First-principles data

zinc-blende Ge0.5Si0.5 (space group F-43m, cubic), O_Ge defect, ordered model, charge state 0, off-center O after relaxation, akin to a vacancy–interstitial complex by GGA-PBEsol (remark: from a small supercell, whose images affect the defect strongly; sensitive to a small gap between the defect's levels) -> on-site spring constant k_min of oxygen in the most compliant direction 2.2 eV/Å², O self-force constant in the principal direction of intermediate stiffness 4.2 eV/Å², on-site spring constant k_max of oxygen in the direction of greatest stiffness 32.3 eV/Å²
tetragonal (P42/nmc) ZrO2 with Sr on 3.12% of the cation sites and compensating vacancies on 1.56% of the O sites, clamped to the polar phase's (111) plane at 0% biaxial strain, in its own lowest orientation, one quasi-random Zr31SrO63 cell by r2SCAN+rVV10 -> mean qB(Sr) 1.60 e, mean qB(Zr) 2.69 e, mean qB(O) -1.35 e